perturbation theory (r2SCAN) predicts that molybdenum sulfide selenide (MoSeS) [P$\bar{3}$m1] has an electronic permittivity, as AMSET was given it of 12.3. perturbation theory (r2SCAN) gives Na2GeP2 [Ibam] an electronic permittivity, as AMSET was given it of 6.7. DFT (r2SCAN) predicts that Ag$_{3}$SbTe$_{3}$ [R$\bar{3}$] (temperature: 300, carriers: holes, doping: 19) has an electronic permittivity, as AMSET was given it of 24.2. perturbation theory (r2SCAN) gives silicon monoselenide (SiSe) [Pnma] an electronic permittivity, as AMSET was given it of 15.0. perturbation theory (r2SCAN) predicts that ordered Mg$_{0.2}$Zn$_{0.8}$S [P3m1] has an electronic permittivity, as AMSET was given it of 5.0. perturbation theory (r2SCAN) predicts that LaGaSe2 [Pm] has an electronic permittivity, as AMSET was given it of 11.5. perturbation theory (r2SCAN) gives Be2Sn2As3P [C2] an electronic permittivity, as AMSET was given it of 11.0. perturbation theory (r2SCAN) gives MgSb2Te4 [R-3m] an electronic permittivity, as AMSET was given it of 20.0.